We ran LAK on r²SCAN geometries on an O atom (bonded to 1 In, 2 Ga and 1 Zn; 3.86 Å from the defect) at an O vacancy holding one H (charge +1; as H on metal; the missing O was bonded to 2 Ga and 2 Zn; nearest metals Zn at 1.7 Å, Ga at 1.7 Å, Ga at 2.3 Å, Zn at 2.6 Å and Zn at 3.6 Å) in amorphous-phase InGaZnO4 (remark: such values missed their lab check; a learned potential made the glass) and found that its ¹⁷O QCC (C_Q) is 3.54 MHz.